At the r2SCAN+rVV10 level, Ge2Te3 (R-3m) shows a plasma energy along the a direction of 4.73 eV, a b-axis plasma frequency of 4.73 eV, a plasma energy along the c direction of 3.49 eV and a largest principal plasma frequency of 4.73 eV.
According to r2SCAN+rVV10, Lu3Se4 (I4/mmm) has a plasma energy along the a direction of 4.10 eV, a b-axis plasma frequency of 4.10 eV, a plasma energy along the c direction of 3.29 eV and a largest principal plasma frequency of 4.10 eV.
At the r2SCAN+rVV10 level, KBa3Hg2Sb2O12 (Pn-3m) shows a plasma energy along the a direction of 2.68 eV, a b-axis plasma frequency of 2.68 eV, a plasma energy along the c direction of 2.68 eV and a largest principal plasma frequency of 2.68 eV.
According to r2SCAN+rVV10, Ba3P (P6_3/mcm) has a plasma energy along the a direction of 1.89 eV, a b-axis plasma frequency of 1.89 eV, a plasma energy along the c direction of 0.91 eV and a largest principal plasma frequency of 1.89 eV.
According to r2SCAN+rVV10, Li2Ir (P6/mmm) has a plasma energy along the a direction of 2.94 eV, a b-axis plasma frequency of 2.94 eV, a plasma energy along the c direction of 11.01 eV and a largest principal plasma frequency of 11.01 eV.
According to r2SCAN meta-GGA, RbPd2P2 (C2/c) has a plasma energy along the a direction of 3.56 eV, a b-axis plasma frequency of 4.60 eV, a plasma energy along the c direction of 0.45 eV and an intermediate-to-minimum plasma frequency ratio of 11.9.
According to r2SCAN+rVV10, KMg2Bi2 (I4/mmm) has a plasma energy along the a direction of 2.13 eV, a b-axis plasma frequency of 2.13 eV, a plasma energy along the c direction of 4.04 eV and a largest principal plasma frequency of 4.04 eV.
At the r2SCAN+rVV10 level, Cs4Pd (P-6m2) shows a plasma energy along the a direction of 2.20 eV, a b-axis plasma frequency of 2.20 eV, a plasma energy along the c direction of 1.00 eV and a largest principal plasma frequency of 2.20 eV.